First-principles data

Calculations on Zn5S2Te3 (Imm2) with r2SCANh yield a computed Eg^dir of 1.919 eV.